bare Ru(0001), surface Ru atom (bonded to 9 Ru, and to O of the adsorbate; 0.1 Å above the adsorbate-free surface's top heavy atom; one of 3 alike) beside intact adsorbed Hf(OEt)4, coverage 0.63 per nm² by r2SCAN ΔSCF on r2SCAN+rVV10 geometries (remark: its lab check passed, but had no case like this) → core-level Ru 3d5/2 binding energy (from the Fermi level, calibrated to one measured line) 279.86 eV, core-level Ru 3d5/2 binding-energy shift (relative to the substrate's own line) -0.14 eV, initial-state part of the Ru 3d5/2 shift (relative to the substrate's own line) -0.06 eV, final-state (screening) part of the Ru 3d5/2 shift (relative to the substrate's own line) -0.08 eV